DFT results

TASK gives Hg₂ZnSTe₂(112̄0) surface (P3m1) (6.5 Å film) an electron affinity χ of 3.79 eV. r²SCAN+SOC predicts that ScSeS(0 1 0) surface (P1̄) (9.6 Å film) has an electron affinity χ of 4.08 eV.